formula; space group; case; functional; mean electron mass [electron masses]
scandium oxysulfide (Sc₂O₂S); I4/mmm, no. 139; -; r2SCAN; 5.00
SnSi5C6; P3m1; -3.6% biaxial strain in the (10-10) plane; GFN1-xTB (tight binding); 0.77